Computed values

TiN(111), with a full layer of NH in the places of the next N, surface Ti atom (bonded to 3 N, and to 2 F of the adsorbate; 1.0 Å above the adsorbate-free surface's top heavy atom) beside reacted F2 (split into 2 × F (on Ti)), coverage 1.08 per nm² by PBEsol ΔSCF on r2SCAN+rVV10 geometries (remark: its lab check passed, but had no case like this; an idealized termination; its calibration, in a metal, may not carry over; other products may be lower) -> Ti 2p3/2 core-level binding energy relative to E_F (calibrated against one experimental peak) 456.06 eV
MIM capacitor with TiN(001) electrodes, amorphous HfO2 and amorphous SiO2 dielectrics and 1.7 added O per nm², Ti atom (bonded to 1 H at 1.76 Å and 6 N at 2.12 to 2.20 Å; bonded to the added H; 4.2 Å into the electrode from the electrode's outer plane against the amorphous HfO2) at interstitial H (3.2 Å into the electrode from the electrode's outer plane against the amorphous HfO2) in a stack by r2SCAN ΔSCF (remark: atoms' shifts narrowly missed their lab check; one small model of the interface; the stack has a lower, rebuilt form) -> Fermi-level-referenced Ti 2p3/2 binding energy (calibrated with one measured line) 455.00 eV, shift in the titanium 2p binding energy from its average in the interior of the electrode in the structure without the defect -0.13 eV
bare (101) surface of anatase TiO2, surface Ti atom (bonded to 5 O, and to O of the adsorbate; 0.7 Å below the adsorbate-free surface's top heavy atom) beside intact adsorbed hexafluoroacetylacetone (enol), at a coverage of 0.86/nm² by PBEsol ΔSCF on r2SCAN+rVV10 geometries (remark: its lab check passed, but had no case like this; its calibration, in a metal, may not carry over; at best metastable, as a reacted form is lower; less sure, as electrons probably drifted into a level that the hole pulls down; less sure for a transition metal in a compound) -> Ti 2p3/2 core-level binding energy (CLBE, from the surface's pre-adsorption vacuum level, aligned to one measured peak) 462.94 eV
bare (001) surface of C54-TiSi2, surface Ti atom (bonded to 8 Si, and to Si of the adsorbate; level with the adsorbate-free surface's top heavy atom; one of 2 alike) beside reacted SiI4 (split into Si (on Si and Ti) and 4 × I (on Ti)), at a coverage of 0.64/nm² by RPBE ΔSCF on r2SCAN+rVV10 geometries (remark: its lab check passed, but had no case like this; the thin slab distorts; the surface is metastable, as it has a lower form; its calibration, in a metal, may not carry over; other products may be lower) -> Ti 2p3/2 core-level binding energy relative to E_F (calibrated against one experimental peak) 453.92 eV
(010)-oriented monoclinic HfO2 between two (001)-oriented TiN electrodes with O added at an areal density of 3.7 nm⁻², Ti atom (bonded to 5 N at 2.02 to 2.21 Å and 1 H at 2.10 Å; bonded to the added H; in the electrode's outer plane) at H on O's site (2.0 Å into the monoclinic HfO2(010) from the electrode's outer plane) in a stack by PBEsol ΔSCF on r2SCAN geometries (remark: atoms' shifts narrowly missed their lab check; one small model of the interface) -> Fermi-level-referenced Ti 2p3/2 binding energy (calibrated with one measured line) 455.65 eV, shift in the titanium 2p binding energy from its average in the interior of the electrode in the structure without the defect 0.22 eV, ΔE_init(Ti 2p) relative to the mean binding energy inside the electrode of the defect-free cell 0.21 eV, contribution of final-state effects to the titanium 2p XPS shift from the mean peak position inside the electrode of the defect-free system 0.01 eV
4H-SiC(0001):OH (all top Si atoms singly terminated), Ti atom (in C6H18N3Ti; bonded to 3 N, and to O of the surface) of the adsorbed product of the step O-H* + Ti(NMe2)4 → O-Ti(NMe2)3* + HNMe2, at a coverage of 1.02/nm² by HSE06 ΔSCF on r2SCAN+rVV10 geometries (remark: its lab check passed, but had no case like this; an idealized termination; its calibration, in a metal, may not carry over; the product may have lower forms; less sure for a transition metal in a compound) -> Ti 2p3/2 core-level binding energy (CLBE, from the surface's pre-adsorption vacuum level, aligned to one measured peak) 461.30 eV
clean (0001) surface of titanium, surface Ti atom (bonded to H and 9 Ti; level with the adsorbate-free surface's top heavy atom; one of 2 alike) beside reacted EtSH (split into C2H5S (on Ti) and H (on Ti)), at a coverage of 0.84/nm² by r2SCAN ΔSCF on r2SCAN+rVV10 geometries (remark: its lab check passed, but had no case like this; other products may be lower) -> Ti 2p3/2 core-level binding energy relative to E_F (calibrated against one experimental peak) 453.63 eV, Ti 2p3/2 chemical shift referenced to the substrate's own Ti 2p3/2 line -0.09 eV, Ti 2p3/2 CLS in the initial-state approximation, relative to the substrate peak 0.03 eV, relaxation contribution to the Ti 2p3/2 chemical shift with respect to the substrate peak -0.12 eV
α-cristobalite SiO2(101) with 2.4 OSiMe3 and 2.4 OH per nm², Ti atom (bonded to 4 F, and to O of the surface) of intact adsorbed TiF4, coverage 0.61 per nm² by HSE06 ΔSCF on r2SCAN+rVV10 geometries (remark: its lab check passed, but had no case like this; one of several forms of this termination; its calibration, in a metal, may not carry over; less sure, as electrons probably drifted into a level that the hole pulls down; functionals disagree widely; less sure for a transition metal in a compound) -> Ti 2p3/2 core-level binding energy (CLBE, from the surface's pre-adsorption vacuum level, aligned to one measured peak) 465.20 eV